First-principles data

[DFT-HSE06] Sc3Ru2Cu in P4/mmm, (110) surface, 9.1 Å film (remark: doubtful): density of states within about 0.2 eV of the Fermi energy = 0.511 states/eV per atom
[DFT-PBEsol] InSn5, (010) film, about 14 Å thick ({110} on the underlying tetragonal axes), with Pb for the outermost Sn: density of states within about 0.2 eV of the Fermi energy = 0.502 states/eV per atom
[r2SCAN+SOC] (100)-oriented SrLaSi₃ surface in Cmcm, 9.0 Å thick layer (remark: doubtful): density of states within about 0.2 eV of the Fermi energy = 0.696 states/eV per atom
[DFT-HSE06] (110)-oriented BaPdSn surface in P2₁3, 10.0 Å thick layer: density of states within about 0.2 eV of the Fermi energy = 0.338 states/eV per atom
[BEEF-vdW] (010)-oriented SrCa₅Zn₆ surface in Cmmm, 7.8 Å thick layer: density of states within about 0.2 eV of the Fermi energy = 0.932 states/eV per atom
[TM] (110)-oriented Ag₆ZnSn₂ surface in Immm, 11.4 Å thick layer: density of states within about 0.2 eV of the Fermi energy = 0.365 states/eV per atom
[DFT-HSE06] MgLa₂P₂, (100) slab, slab thickness of about 12 Å, indexed in the ordered cell, La atoms nearest the surface replaced with Sm: density of states within about 0.2 eV of the Fermi energy = 0.146 states/eV per atom, degree of spin polarisation around EF = 7.70 %, maximum spin magnetic moment on a single atom = 5.715 μ_B
[WC] (0001)-oriented Au₂CuZn₄ surface in R3̄m, 20.4 Å thick layer: density of states within about 0.2 eV of the Fermi energy = 0.264 states/eV per atom